tetragonal PbTiO3 (P4mm), interstitial Co
functional: r2SCAN meta-GGA
remark: a lower state may be missing
local moment on the Co atom (charge 0, in its PAW sphere): 1.34 μB